a-InGaZnO4, O atom (bonded to 1 In, 1 Ga and 1 Zn; 3.67 Å from the defect) at an O vacancy holding one H (charge -1; as H on metal; the missing O was bonded to 1 In, 2 Ga and 1 Zn; nearest metals Zn at 1.8 Å, Ga at 2.2 Å, Ga at 2.4 Å, In at 2.5 Å and Ga at 2.9 Å) by LAK on r2SCAN geometries (remark: such values missed their lab check; a learned potential made the glass; it may ionize in a larger cell; metals trap two of the electrons, and in HSE06 such forms are almost never as stable as charge +1; includes a lasting rearrangement of the glass) → C_Q(¹⁷O) 5.48 MHz